{"formula": "InGaNSb", "sg": "P3m1, #156", "xc": "PBE+D3(BJ)", "remark": "doubtful", "mean Fermi velocity [10⁵ m/s]": 3.963}
{"formula": "Mo3Se2S4", "case": "atomically thin sheet", "xc": "HSE03", "ionization energy [eV]": 6.0}
{"formula": "Na2Li4InSb", "sg": "R-3m, #166", "case": "neutral Sb_Li (next to 3 In, 6 Li, 4 Na and 1 Sb), periodic cell with 32 atoms", "xc": "PBE+D3", "density of states within about 0.4 eV of the Fermi level [states/eV per atom]": 0.253}
{"formula": "ordered MgS0.25Te0.75", "sg": "P3m1, #156", "case": "Sb_Te (site 2 of 3), site fraction 1/12", "xc": "DFT-PBE", "remark": "doubtful: the moment doesn't fit the electron count, so bands are partly filled on this k-mesh", "net spin moment of the cell [μB]": 0.778, "largest spin moment on one atom [μB]": 0.205}
{"formula": "Ag3Cu3Sn2", "sg": "Pm, #6", "xc": "DFT (LDA)", "remark": "doubtful: it includes the strain energy of another functional's geometry", "energy of formation [eV/atom]": 0.1}
{"formula": "Cs3Mg3Br5Cl4", "sg": "P-1", "xc": "DFT-PBEsol", "energy of formation [eV/atom]": -1.9}
{"formula": "Cs2PbO3", "sg": "Cmc21", "case": "Sb substituting for Pb, 1 in 6", "xc": "DFT-PBEsol", "remark": "doubtful", "net spin moment of the cell [μB]": 0.421, "largest spin moment on one atom [μB]": 0.045}
{"formula": "4H-CdI2", "case": "atomically thin sheet, number of layers: 1", "xc": "r²SCAN+D3(BJ)", "hole mass (harmonic mean over directions) [m_e]": 0.762}
{"formula": "Sr8H8Br7Cl", "sg": "C2/m, #12", "case": "middle one of the dopant pairs", "xc": "DFT (LDA)", "remark": "doubtful: it includes the strain energy of another functional's geometry", "interaction energy of the pair (negative for attraction) [eV]": -0.016}
{"formula": "PtSe2O5", "sg": "C2/c", "xc": "rVV10", "shear modulus (Hill average) [GPa]": 18.04, "Young's modulus (Hill average) [GPa]": 44.52, "Poisson's ratio (Hill average)": 0.234}
{"formula": "ordered Mg0.75Zn0.25O", "sg": "Pm-3m, #221", "case": "neutral V_Mg, 32-atom host supercell, chemical potentials taken from the elemental phases", "xc": "DFT-PBE", "defect formation energy [eV]": 7.3}
{"formula": "TaTiSi2", "sg": "Pmmm, #47", "xc": "PW91", "volume [Å³/atom]": 15}